Simulation summary

When double perovskite La₂MgTiO₆ is calculated with r2SCAN meta-GGA, the formation enthalpy is -3.57 eV atom⁻¹.
We ran r2SCAN meta-GGA on K3LaTe2O9 (P63/mmc) and found that its magnetization M is 0.00 μB per atom.